* amorphous In2O3, In atom (bonded to 5 O; 2.58 Å from the defect) at interstitial H (charge -1; as a hydroxyl; nearest metals In at 2.5 Å, In at 2.6 Å, In at 2.6 Å, In at 2.7 Å and In at 3.0 Å): r2SCAN meta-GGA (remark: not checked against measurements; a learned potential made the glass; it may ionize in a larger cell; metals trap two of the electrons, and in HSE06 such forms are almost never as stable as charge +1; includes a lasting rearrangement of the glass; without the cell's charged background, about 0.2 eV higher per unit of positive charge; with the core hole its sign may differ) initial-state ΔBE(In 1s) vs. the In mean in the defect-free film 0.19 eV, initial-state In 1s core-level binding energy shift relative to the same atom in the defect-free structure 0.03 eV
* amorphous indium-gallium oxide (2:1 In:Ga), In atom (bonded to 5 O; 3.02 Å from the defect) at two interstitial H from a split H2 (charge 0; as one H on metal and a hydroxyl; the metals nearest to either H are In at 1.7 Å, Ga at 2.5 Å, In at 2.7 Å, In at 2.8 Å and In at 3.0 Å): r2SCAN meta-GGA (remark: not checked against measurements; a learned potential made the glass; with the core hole its sign may differ) initial-state ΔBE(In 1s) vs. the In mean in the defect-free film 0.20 eV, initial-state In 1s core-level binding energy shift relative to the same atom in the defect-free structure 0.12 eV
* amorphous indium-zinc oxide (5:1 In:Zn), In atom (bonded to 5 O; 2.58 Å from the defect) at interstitial H (charge +1; as a hydroxyl; nearest metals In at 2.6 Å, In at 2.7 Å, In at 2.8 Å, In at 2.9 Å and In at 3.1 Å): r2SCAN meta-GGA (remark: not checked against measurements; a learned potential made the glass; without the cell's charged background, about 0.2 eV higher per unit of positive charge; with the core hole its sign may differ) initial-state ΔBE(In 1s) vs. the In mean in the defect-free film 0.59 eV, initial-state In 1s core-level binding energy shift relative to the same atom in the defect-free structure 0.31 eV